formula  space group  system  functional  result
Eu2TeI2  R-3m, no. 166  -  r2SCAN+rVV10  europium electric field gradient (V_zz) 0.51 ×10²¹ V/m²; η_Q(Eu) 0.00; magnitude of C_Q(Eu) 11.0 MHz; position of the highest-frequency peak in the europium NQR spectrum 3.31 MHz; tellurium electric field gradient (V_zz) -0.71 ×10²¹ V/m²; η_Q(Te) 0.00
BiAuAs  P3m1, no. 156  -  r²SCAN  ρλ along the worst axis 11.6 ×10⁻¹⁶ Ω m²
AlGaAu3  Pmmn, no. 59  -  r²SCAN  E_f -0.23 eV atom⁻¹
TiPuBaO6  P-31c, no. 163  -  r2SCAN+U  Ti 3d orbital occupancy per atom 1.9; occupied Ti 3d band centre relative to the VBM -3.51 eV; O 2p orbital occupancy per atom 4.7; occupied O 2p band centre relative to the VBM -2.78 eV
SnInAu  P-1, no. 2  -  r²SCAN  V/N 23.8 Å^3/atom
ScZrCo  Cm  -  r²SCAN  V/N 19.2 Å^3/atom
Au2IrCoLa5  Cmc2_1, no. 36  -  r²SCAN  Fermi-level DOS projected onto La 5d orbitals (per eV per La atom) 0.88; Fermi-level DOS projected onto La 4f orbitals (per eV per La atom) 0.094; Fermi-level DOS projected onto Co 3d orbitals (per eV per Co atom) 0.45; Fermi-level DOS projected onto Ir 5d orbitals (per eV per Ir atom) 0.18; Fermi-level DOS projected onto Au 5d orbitals (per eV per Au atom) 0.044
Mo5Ta3  Immm, no. 71  -  r²SCAN  reflectance at 450 nm 57 %; reflectance at 550 nm 57 %; reflectance at 633 nm 60 %; reflectance at 650 nm 61 %
Rh2FeSe4  C2/m, no. 12  -  r²SCAN  11 component of the elastic stiffness tensor in Voigt notation 107 GPa; 12 component of the elastic stiffness tensor in Voigt notation 48.9 GPa; 13 component of the elastic stiffness tensor in Voigt notation 50.8 GPa; 22 component of the elastic stiffness tensor in Voigt notation 157 GPa; 23 component of the elastic stiffness tensor in Voigt notation 77.6 GPa; 33 component of the elastic stiffness tensor in Voigt notation 129 GPa
Na3(NO3)(SO4)·H2O  P2_1/m, no. 11  -  r2SCAN+rVV10  average Bader volume of Na 8.3 Å3; average Bader volume of N 6.2 Å3; average Bader volume of H 1.9 Å3; average Bader volume of S 3.5 Å3; average Bader volume of O 17.3 Å3
SnZr4S8  R-3m, no. 166  -  r²SCAN  unscreened Drude plasma energy 2.59 eV; smallest principal value of unscreened ħω_p 0.54 eV; lowest bulk plasmon energy 1.20 eV; energy width of the transparent range above the plasmon 0.45 eV; solar absorptance of an opaque sample 68 %; T_vis of a 10 nm film 61 %
Ag2Sr2SbP  P-6m2, no. 187  -  r2SCAN+rVV10  calculated E_gap 0.00 eV
Ni5Zn  P-62m  -  r²SCAN  hyperbolic spectral bandwidth Δ(ħω) 0.00 eV; average interband ε₂ between 800 and 2500 nm 42
Zn4FeZr  F-43m, no. 216  -  r²SCAN  maximum spin moment within an atomic sphere 2.61 μB
Ti2IrSi2  P4/mbm  -  r²SCAN  E_f -0.96 eV atom⁻¹
C18H14BrN3O2  P-1, no. 2  -  HSE06  calculated smallest direct band-gap energy E_g,dir 2.36 eV; calculated band gap with SOC 2.34 eV
RuLi2TeO6  Pnn2, no. 34  -  r²SCAN  Bader partial charge averaged over Li sites 0.91 e; Bader partial charge averaged over Ru sites 1.92 e; Bader partial charge averaged over Te sites 3.32 e; Bader partial charge averaged over O sites -1.18 e
Rh2SbAs  Pmc2_1, no. 26  -  r²SCAN  magnitude of C_Q(As) 115 MHz; position of the highest-frequency peak in the arsenic NQR spectrum 58.8 MHz
Sn2InAgSr  I-4m2, no. 119  Sn-119 Mossbauer data  r²SCAN  tin isomer shift referenced to SnO2 or CaSnO3 1.97 mm/s; Sn quadrupole splitting 0.98 mm/s; tin electric field gradient (V_zz) -11.4 ×10²¹ V/m²; η_Q(Sn) 0.46
Lu3Y13O24  P1  -  r2SCAN shifted to the HSE06 gap  absorption threshold for vertical transitions at α = 1 μm⁻¹ 5.61 eV; calculated absorption threshold measured from the band-gap energy 0.07 eV; absorption threshold for vertical transitions at α = 10 μm⁻¹ 6.46 eV; optical absorption coefficient for vertical transitions at a wavelength of 589 nm 0.00 per μm; limiting efficiency of a 0.5-micrometre-thick solar cell based on the direct absorption spectrum 0.0 %
Al6Ga12W  R-3, no. 148  -  r²SCAN  ρλ along the worst axis 17.1 ×10⁻¹⁶ Ω m²
Zn5AuCu4  P4/mmm, no. 123  -  r²SCAN  average Bader volume of Cu 12.8 Å3; average Bader volume of Au 19.4 Å3; average Bader volume of Zn 12.1 Å3
NiCo2Fe6Y3  R-3m, no. 166  -  r²SCAN  Bader partial charge averaged over Y sites 1.51 e; Bader partial charge averaged over Fe sites -0.39 e; Bader partial charge averaged over Co sites -0.57 e; Bader partial charge averaged over Ni sites -1.08 e
CsRb3I4  Pm-3m  -  HSE06  calculated smallest direct band-gap energy E_g,dir 4.86 eV; calculated band gap with SOC 4.53 eV; calculated direct band gap with SOC 4.53 eV
Sb2Te3 (diantimony tritelluride)  C2/m, no. 12  -  r2SCAN+rVV10  11 component of the elastic stiffness tensor in Voigt notation 32.5 GPa; 12 component of the elastic stiffness tensor in Voigt notation 12.1 GPa; 13 component of the elastic stiffness tensor in Voigt notation 13.7 GPa; 22 component of the elastic stiffness tensor in Voigt notation 75.7 GPa; 23 component of the elastic stiffness tensor in Voigt notation 19.6 GPa; 33 component of the elastic stiffness tensor in Voigt notation 22.7 GPa
Li2UZr2Se6  C2/m  -  r²SCAN  DOS at E_F 0.33 per eV per atom
CrMn2O6  P-31m, no. 162  -  r2SCAN+U  Mn 3d orbital occupancy per atom 4.8; centroid of the occupied Mn 3d PDOS (E_F = 0) -4.55 eV; Cr 3d orbital occupancy per atom 3.9; centroid of the occupied Cr 3d PDOS (E_F = 0) -3.07 eV; O 2p orbital occupancy per atom 4.9; centroid of the occupied O 2p PDOS (E_F = 0) -3.67 eV
Zn4AuAg  C2/m, no. 12  -  r²SCAN  silver electric field gradient (V_zz) -5.19 ×10²¹ V/m²; η_Q(Ag) 0.55
Sc3Ag4  I4/mmm  -  r²SCAN  d ln M/d ln V -0.23; B 87.4 GPa
Li2Sb  P-62c, no. 190  -  r²SCAN  bulk modulus B 32 GPa
takedaite (tricalcium borate)  -  -  r²SCAN  energy separation ΔE to the next valence band 0.00 eV
Sr5Ca2Sn3N2  Cmmm  -  r²SCAN  perceptual lightness L* 69; CIELAB a* -1; CIELAB yellow-blue coordinate b* 0.00; CIELAB chroma C* 1